Computed values

Q: What does HSE06 give for rhombohedral Sr2Cu3Ge (space group R-3m)?
A: The E_f is -0.1 eV/atom.

Task: estimate the AM05 result for tetragonal MgRh2PdB (space group P4/mmm).
Answer: E_f -0.4 eV/atom

Q: What does PBEsol give for SrCa2Cd3O6 (space group C2/m)?
A: The E_f is -2.0 eV/atom.

Q: What does r2SCAN give for tetragonal lanthanum vanadate (space group I41/a) (started as C2/c)?
A: The E_f is -3.3 eV/atom.